Simulation summary

With DFT-r2SCAN, we obtain for orthorhombic Y3Ag2In9 (Immm, No. 71) a mean Bader charge on yttrium atoms of 1.55 e, a mean Bader charge on silver atoms of -0.61 e and a mean Bader charge on indium atoms of -0.38 e.